Calculated properties

Calculations on the intermediate complex on the reactant side of the transition state for the gas-phase insertion HfI4 + SiF2 → Hf(SiF2I)I3 (singlet spin state) with PW6B95-D3(BJ)//ωB97X-D3(BJ) (remark: not checked against measurements) yield a relative enthalpy at 298 K (vs. separated reactants) of -37.1 kJ/mol. Calculations on the reaction HF(g) → HF(surface, split or whole) on diamond(111), with one H on each top C atom, after adsorbing 6.8 HF per nm² (0.88 nm² cell) with rev-vdW-DF2//r2SCAN+rVV10 (remark: r2SCAN+rVV10 missed its lab check on metals; a rebuilt layer, which a real surface needn't reach) yield an average reaction energy from zero to this coverage of 0.08 eV and a mean energy of reaction for raising the coverage from 4.6 per nm² to this value of -0.46 eV. Calculations on molybdenum diffusing along a symmetric Σ3 (112)[1-10] tilt grain boundary in BCC tungsten with r2SCAN meta-GGA (remark: this method missed its lab check) yield an energy of substitutional Mo above the most favourable Mo configuration there of 0.00 eV and a ΔE(Mo_W–V_W) vs. the lowest-energy Mo configuration there of 3.08 eV. Calculations on a freestanding 1.1 nm thick membrane with (100) surface orientation, made of CuAl2 (space group #140) (ordered hydrogen adsorption at 3.5 atoms/nm² on the upper face of a slab of 11 atomic planes, each side ending in Al initially 1.09 Å from the Al plane beneath) with r2SCAN meta-GGA (remark: this method missed its lab check on elements' work functions; partly reconstructed from the ideal cut) yield an average work function of the top and bottom surfaces of 4.63 eV. With HSE06 hybrid DFT, we obtain for Cr at the Al position (Cr_Al) in rhombohedral LaAlO3 (total magnetic moment 2 μB for q = +1 and 3 μB for q = 0) (remark: such barriers missed their lab check, and real ones can be far lower) a classical electron capture barrier at charge +1 from the configuration coordinate diagram of 2.28 eV, a Marcus activation energy for electron capture by the defect in charge state +1 of 2.43 eV, a hole capture barrier Eb (classical, CCD, initial charge state q = 0) of 0.07 eV and a hole capture barrier from Marcus theory (initial charge state 0) of 0.05 eV. Calculations on Sn at the Mg position (Sn_Mg) in normal spinel MgAl2O4 with DD-RSH-CAM (remark: a further charge may be stable) yield a maximum stable charge state, q_max of 2 e and a lowest charge state that is stable of 0.00 e. Calculations on a C atom (in CHNiO2; bonded to H, 2 O and Ni) of the adsorbed product of the step O-Ni(C5H5)* + HCOOH → O-Ni(O2CH)* + CpH (earlier: NiCp2 binds at O-H and loses Cp as CpH) on α-cristobalite SiO2(101) with 4.9 single silanols per nm² (coverage 0.61 per nm²) with r2SCAN ΔSCF on r2SCAN+rVV10 geometries (remark: not checked against measurements; the product may have lower forms; less sure, as electrons probably drifted into a level that the hole pulls down) yield a C 1s binding energy shift vs. gaseous HCOOH (reference C bonded to H and 2 O) of -1.24 eV and a final-state part of the C 1s XPS binding-energy shift relative to C bonded to H and 2 O in isolated HCOOH of -1.53 eV. With r2SCAN meta-GGA, we obtain for an ordered alloy with Mg substituting for 1 of 8 In atoms in InP (space group #216) (F-43m In7MgP8 cell, zero net charge, [111] tensile loading, transverse and shear stresses relaxed) (remark: on a coarse k-mesh that may miss the band edges) a bandgap between the highest occupied and lowest unoccupied states at the maximum of the r2SCAN stress–strain curve (zero if the guest species contributes free carriers) of 0.00 eV. Calculations on a Cl–vacancy defect pair (Cl_O–V_Cu) in cuprite (Cu2O) (minimum-energy configuration at every charge state) with HSE06 hybrid DFT (remark: not checked against measurements) yield a P_min (q = 0), lowest principal value of the elastic dipole tensor Pij (P > 0 for expansion) of 2.6 eV, an intermediate principal elastic dipole component, charge 0 (sign convention: positive = expansive) of 3.5 eV and an elastic dipole tensor, max. principal value (q = 0, > 0 for expansion) of 3.5 eV. With r2SCAN meta-GGA, we obtain for Cl bound to the N vacancy in WN (space group #221) (remark: not checked against measurements; the lowest interstitial has a host atom off its site, which may take a high barrier to reach; in the undisturbed crystal it would dissolve less, bind to vacancies much more strongly and perhaps move faster) a common logarithm of the vacancy content per matrix atom that puts half of the Cl in Cl–vacancy complexes at 100 °C of -41.3, a common logarithm of the vacancy content per matrix atom that puts half of the Cl in Cl–vacancy complexes at 400 °C of -22.6 and a common logarithm of the vacancy content per matrix atom that puts half of the Cl in Cl–vacancy complexes at 800 °C of -14.0. With RPBE, we obtain for one Ag adatom on strained Pt(111) (εxx = εyy = +1.5%) (remark: the same calculation in r2SCAN+rVV10 missed its lab check on metal adatoms; the program warned about an electronic state) an Eb of the adatom relative to the free atom (negative = bound) of -2.161 eV. Calculations on the recoil ejection of HfBr from the surface of m-HfO2(001), bare and reconstructed, then with O replaced by 2 Br at 2.8 per nm² (HfBr kicked collectively along the outward normal, 3 Hf–O + 1 Hf–Br bonds to the surface, Hf depth 2.47 Å below the top atom, cell area 1.06 nm², 0 K) with r2SCAN molecular dynamics (remark: not checked against measurements; may be off, as the trajectory didn't conserve energy well) yield an estimated outward kinetic energy Ek retained by HfBr2O after ejection by a recoil of 15.04 eV of 0.77 eV. Calculations on the gas-phase dissociative electron attachment e⁻ + Nb(vinyl)Cl4 → Nb(vinyl)Cl3 + Cl⁻ with CCSD(T)//ωB97X-D3(BJ) (remark: not checked against measurements; some of this molecule's thresholds have a large triples correction) yield a 0 K thermochemical threshold energy of -0.39 eV. With LAK on r2SCAN geometries, we obtain for InAs (F-43m) with Sn on 6.25% of the As sites (1.1×10²¹ cm⁻³) (periodic array of neutral dopants, at the undoped r2SCAN+rVV10 lattice, no spin-orbit coupling) (remark: not checked against measurements) a number of free holes per dopant atom of 1. With rev-vdW-DF2, we obtain for RuF5(ads) → RuF4(ads) + F(ads) over I-precovered (4.1 per nm²) Ru/Si-terminated RuSi(110) of the CsCl type (cell cross-section 0.97 nm^2) (remark: this method missed its lab check on clean surfaces' barriers; the layer rearranges into a higher form than its reference, and a lower one may exist; no saddle, as the path falls straight to the products) an E_max(proposed path) − E(gas-phase reactant) of -3.01 eV. With DFT-LDA, we obtain for 2D TaOBr2 (monolayer, NbOI2 prototype) (relaxed from a polar initial structure) (remark: the same calculation in r2SCAN+rVV10 missed its lab check; it has no polar well) a metal off-center displacement along the metal–oxygen chain axis of 0.000 angstrom. With HSE06-D3(BJ) on r2SCAN+rVV10 geometries, we obtain for an antiparallel bilayer of GaSe-type AlSe on ZrS2 midway between AbC AccA and AbC BaaB stacking (stacking notation starts at the bottom, capitals mark anions, common in-plane lattice imposed on the layers) (remark: not checked against measurements; sensitive to the layer spacing, which this method didn't relax) an energy relative to AbC AccA stacking of 26.01 meV per unit cell. Calculations on gaseous ZnCl2(NHMe2) (name: dichloro(dimethylamine)zinc) with binary-encounter-Bethe (BEB) theory on Hartree-Fock orbitals with an ωB97M-V threshold (remark: not checked against measurements) yield an electron-impact ionization rate constant (Maxwellian EEDF, Te = 2 eV) of 3.5e-16 m³/s. Calculations on a single B atom on a freestanding 1H-WS2 monolayer with one S vacancy in the top surface (landing position, incidence from above) with r2SCAN+rVV10 yield a guest harmonic frequency ω (highest mode, sheet held rigid) of 590 cm⁻¹, a 2nd highest harmonic normal-mode frequency of the guest with all host atoms fixed of 525 cm⁻¹ and a guest harmonic frequency ω (mode 3 in descending order, sheet held stationary) of 494 cm⁻¹. With r2SCAN + harmonic transition-state theory, we obtain for B migration by the interstitial mechanism in CoSi (space group P213) (under 1 bar each of B2H6 and H2, as if the solution stayed dilute and no compound formed) (remark: not checked against measurements) a log10 P (permeability in atoms/m/s, T = 100 °C) of -33.1, a log10 P (permeability in atoms/m/s, T = 400 °C) of -5.9 and a log10 P (permeability in atoms/m/s, T = 800 °C) of 6.8. Calculations on the dmpd (2,4-dimethylpentadienyl) H-loss step Ru(dmpd)2* → Ru(CH3C(CH)CHC(CH2)CH3)(dmpd)* + H* on Ru(10-15) precovered with 5.9 NH per nm² (1.69 nm² cell, dmpd: 2,4-dimethylpentadienyl) with harmonic transition-state theory on RPBE//rev-vdW-DF2 (remark: the layer rearranges into a higher form than its reference, and a lower one may exist; the search may have missed a lower arrangement of the layer; may be too fast, as any rise to the separated fragments isn't counted) yield a log10 of the reactive sticking probability at 300 °C, assuming no blocking by the layer of -23.3. Calculations on diffusion of the pair of substitutional Si and a vacancy on Al sites in bulk Al3Sc with RPBE (remark: the same calculation in r2SCAN missed its lab check) yield a migration activation energy of 0.99 eV. Calculations on the band of the Si-N stretch of NH2 bonded to Hf and Si (one mode per cell) at the reacting site after the step N-H* + Hf(NEtMe)4 → N-Hf(NEtMe)3* + HNEtMe on β-Si3N4(0001) with 6.0 NH2 and 6.0 NH per nm² (1.5 nm² cell) with rev-vdW-DF2 (remark: not checked against measurements; the product may have lower forms) yield an IR intensity per cell with the field normal to the surface of 14 km/mol. Calculations on Co at the Hf position (Co_Hf) in CdI2-type HfS2 with r2SCAN+rVV10 with HSE06 band edges (remark: a lower state may be missing; this method missed its lab check) yield a lowest charge state that is stable of -2 e. Calculations on a Ga–Ge defect pair (Ga_Zr–Ge_Zr) in monoclinic ZrO2 (charge 0, spin 1/2, about C1 symmetry, nucleus: O with 1 Ga at 1.91 Å and 2 Zr at 2.21 to 2.25 Å, 2.26 Å from the atom with the most spin) with PBEsol on HSE06 geometries (remark: a lower, rearranged state exists) yield a ¹⁷O isotropic hyperfine coupling constant of -46.7 MHz, an anisotropic ¹⁷O hyperfine coupling constant b (A∥ = a + 2b) of -59.4 MHz, a ¹⁷O quadrupole coupling constant of -4.34 MHz and an atomic spin population (Voronoi partitioning) of 0.382 electrons. With harmonic transition-state theory on r2SCAN+rVV10//rev-vdW-DF2, we obtain for the reaction Ni(dmap)2* → Ni(CH3N(CH3)CH2C(CH3)O)(dmap)* + H* on Al/Ni-terminated NiAl(110) precovered with 4.9 Al(CH3) per nm² (1.64 nm² cell, dmap: 1-dimethylamino-2-propoxide) (remark: the same calculation in rev-vdW-DF2 missed its lab check on clean surfaces' barriers; the barrier may be too high, as the path starts above the reactants' lowest state; any barrier to entering the layer is left out) a log10 of the reactive sticking probability at 300 °C, assuming no blocking by the layer of -3.0. With PBE0-D3(BJ)/SMD//B3LYP-D4 with no outer waters, we obtain for the aqueous equilibrium [Bi(H2PO4)(H2O)7]²⁺ + H2PO4⁻ ⇌ [Bi(H2PO4)2(H2O)4]⁺ + 3 H2O (ligand, in any protonation state: phosphate) (remark: the same calculation in ωB97M-V/SMD missed its lab check; the method's mean absolute error on like measurements is 10.0 log units) a log stability constant (log₁₀ K) at 25 °C of 11.4. With r2SCAN meta-GGA, we obtain for a Sn–Zn defect pair (Sn_Ga–Zn_Ga) in beta-Ga2O3 (space group #12) (minimum-energy configuration at every charge state) (remark: the pair may not be bound; the supercell may bias an open shell's anisotropy; not checked against measurements) a minimum eigenvalue of the elastic dipole tensor P(q = +2), electron chemical potential at the VBM (positive for a defect that expands the host) of 8.5 eV, an intermediate principal double-force moment of the defect (elastic dipole, positive = expansive), charge +2, Fermi level at the top of the valence band of 11.9 eV and a maximum principal elastic dipole, charge +2, EF − E_VBM = 0 (positive for expansion) of 13.4 eV. With HSE06 hybrid DFT, we obtain for a C–H defect pair (C_Si–H_i) in beta-SiC (3C polytype, charge 0, spin 1/2, about C3v symmetry, nucleus: Si with 4 C at 1.87 to 1.95 Å, 3.06 Å from the atom with the most spin, mean of 6 alike) an atomic spin population (Voronoi partitioning) of 0.017 electrons, a spin-up minus spin-down s occupation in the atom's PAW sphere of 0.001 electrons, a site-projected net spin of p character (PAW sphere) of 0.005 electrons and an integrated d spin density inside the atomic PAW sphere of 0.002 electrons. Calculations on a recoil event initiated on the oxygen sublattice of InGaZnO4 (Ga/Zn-ordered layered cell with b shortest and c longest, coordinated by 1 Ga and 3 In, 182-atom cell, 0 K, kick direction [-0.93 1 -0.13], 51° off the closest bond direction, missing the O atom 3.3 Å downrange by 0.7 Å, one MD trajectory at 20.6 eV recoil energy) with HSE06 on r2SCAN geometries (remark: not checked against measurements) yield an E_stored (relaxed defect configuration) of 5.92 eV. Calculations on an O atom (bonded to 1 In, 2 Ga and 1 Zn; 3.98 Å from the defect) at interstitial H (charge -1; as a hydroxyl; nearest metals Ga at 2.4 Å, Zn at 2.5 Å, In at 2.6 Å, Zn at 2.8 Å and Zn at 2.8 Å) in amorphous In-Ga-Zn-O (In:Ga:Zn = 1:3:2) with r2SCAN meta-GGA (remark: not checked against measurements; a learned potential made the glass; metals trap two of the electrons, and in HSE06 such forms are almost never as stable as charge +1; without the cell's charged background, about 0.2 eV higher per unit of positive charge; with the core hole its sign may differ) yield an initial-state O 1s binding energy relative to the average for oxygen in the defect-free film of 0.17 eV and an O 1s binding energy shift without final-state effects, relative to the same atom in the absence of the defect of 0.03 eV. With HSE06 hybrid DFT, we obtain for Mn at the Ti position (Mn_Ti) in rutile TiO2 (space group #136) (total magnetic moment 4 μB for q = -1 and 5 μB for q = -2) (remark: the carrier changes its orbital on the way; depends on the cell's size; such barriers missed their lab check, and real ones can be far lower) a Marcus activation energy for electron capture by the defect in charge state -1 of 0.01 eV.